Calculated properties

surface reaction SiH2I2* → SiH2I* + I* over IrSi(011), Si-terminated, axes b < a < c, with a preadsorbed F density of 5.1 per nm², in-plane cell area 1.57 nm² by harmonic transition-state theory on rev-vdW-DF2 (remark: this method missed its lab check on clean surfaces' barriers; a bond is so stretched that an adsorbate may be little more than its pieces; an adsorbed state may be short-lived) => log10 of the reverse rate constant in s⁻¹ at 300 °C, per site at unit coverages -8.9
isolated Co adatom on Ta(110) with 25% Cu in the top layer by transition-state theory on RPBE with r2SCAN+rVV10's prefactor (remark: not checked against measurements; the adatom is metastable, as it's lower once it enters or rearranges the surface; functionals disagree on its spin; the added element's arrangement is assumed; the prefactor is assumed, and may be tenfold off) => per-path rate constant for adatom exchange with a surface atom at 25 °C 160 s⁻¹, per-path rate constant for adatom exchange with a surface atom at 100 °C 21000 s⁻¹, per-path rate constant for adatom exchange with a surface atom at 250 °C 5.4e+06 s⁻¹, per-path rate constant for adatom exchange with a surface atom at 400 °C 1.2e+08 s⁻¹
fluorinated α-Al2O3(0001), with 15.3 bridging F per nm², then modified (O replaced by 2 F: 2.9 per nm²), recoil ejection of AlF from the surface, centre-of-mass kick of 6.767 eV on AlF along the outward normal, anchored by 5 Al-F bonds, Al 1.35 Å under the highest atom, 1.37 nm² cell, 0 K, one trajectory, fragment defined as the kicked atoms plus attached ligands, excluding any that came off by r2SCAN molecular dynamics (remark: may be off, as the trajectory didn't conserve energy well) => sphere-projected magnetic moment of the leaving fragment at 164.28 fs 0.00 μB, sphere-projected magnetic moment of the leaving fragment at 221.28 fs 0.00 μB
homogeneous gas-phase protolytic reaction between B(CH3)2(NH2) and NH3 producing B(CH3)(NH2)2 and CH4 by CCSD(T)//ωB97X-D3(BJ) => Δ_rH(298 K) -87.7 kJ/mol
antimonselite (Sb2Se3), Cr interstitial by r2SCAN+rVV10 with HSE06 band edges (remark: a lower state may be missing; such peaks were too low in GaN) => vertical emission energy for radiative hole capture by the +2 state 0.43 eV
the gas-phase protolysis SiCl4 + PH3 → PH2SiCl3 + HCl by transition-state theory with Eckart tunneling on ωB97M-V//ωB97X-D3(BJ) (remark: this method missed its lab check on rates) => log10 of the per-collision reaction probability at 100 °C in the high-pressure limit -29.2, log10 of the per-collision reaction probability at 200 °C in the high-pressure limit -23.8, log10 of the per-collision reaction probability at 300 °C in the high-pressure limit -20.2, log10 of the per-collision reaction probability at 400 °C in the high-pressure limit -17.7
hydroxylated α-cristobalite SiO2(101) (single silanols, 4.9 OH/nm²), reaction O-AlMe(OH)* + H2O → O-Al(OH)2* + CH4 (co-reactant's ligand exchange; following O-H* + AlMe3 → O-AlMe2* + CH4 and then O-AlMe2* + H2O → O-AlMe(OH)* + CH4; the grafted Al is bonded to one O and one OH of the surface), in-plane supercell area of 1.63 nm² by transition-state theory on r2SCAN+rVV10 (remark: this method missed its lab check on barriers) => log10 of the rate constant (s⁻¹) for reaction from the adsorbed state at 400 °C 3.7
baddeleyite-type HfO2, Ti–S defect pair (Ti_Hf–S_O), charge +1, spin 1/2, on the O site with 3 Hf at a mean 2.08 Å, about C1 symmetry, nucleus: O with 3 Hf at 2.12 to 2.24 Å and 1 Ti at 2.45 Å, 2.72 Å from the atom with the most spin by HSE06 (remark: this charge is never the stable one) => net p-electron spin within the atom's projector augmented-wave sphere 0.021 electrons
interstitial O near the interface of SiO2 on 4H-SiC(11-20), 7.4 Å into the 4H-SiC from interface 2, bonded to 1 C + 2 Si at charge +2, bonded to 4 Si at charge -2 by r²SCAN (remark: one site in one model; a lower electronic state wasn't relaxed; the same calculation in HSE06 missed its lab check) => disproportionation energy U_eff for 2 D^q → D^(q+1) + D^(q−1), q = +1 0.42 eV
clean InAs(110), reaction NH3(g) → NH2* + H* (dissociative adsorption; NH2 goes to the In atom and H to the As atom) at two bonded surface atoms (bare In and bare As), 1.57 nm² cell by transition-state theory on RPBE//r2SCAN+rVV10 (remark: r2SCAN+rVV10 missed its lab check on barriers) => base-10 logarithm of the per-site rate (s⁻¹, per free site) of barrier crossing from the gas at 1 Torr and 400 °C -6.9, base-10 logarithm of the per-site rate (s⁻¹, per free site) of barrier crossing from the gas at 1 Torr and 550 °C -5.0, base-10 logarithm of the per-site rate (s⁻¹, per free site) of barrier crossing from the gas at 1 Torr and 700 °C -3.7, log10 of the rate constant in s⁻¹ from the adsorbed state at 400 °C -0.6, log10 of the rate constant in s⁻¹ from the adsorbed state at 550 °C 1.9, log10 of the rate constant in s⁻¹ from the adsorbed state at 700 °C 3.7
fluorine-on-oxygen substitutional defect in amorphous indium-gallium-zinc oxide (In:Ga:Zn molar ratio of 1:2:1), mean value over the sites by HSE06 (relaxed in HSE06) (remark: a learned potential made the glass; not checked against measurements; the sites that gave a value needn't be typical) => Fermi level, counted upwards from the conduction band minimum, at which the ion takes two electrons and parts into a neutral O vacancy and a distant ion (charge +1) 0.47 eV
bare monoclinic ZrO2(-111), surface Zr atom (bonded to 6 O and H; 0.9 Å below the adsorbate-free surface's top heavy atom) beside intact adsorbed SiH2Cl2, coverage 0.75 per nm² by PBEsol ΔSCF on r2SCAN+rVV10 geometries (remark: its lab check passed, but had no case like this; at best metastable, as a reacted form is lower; less sure for a transition metal in a compound) => Zr 3d5/2 chemical shift referenced to the substrate's own Zr 3d5/2 line -0.07 eV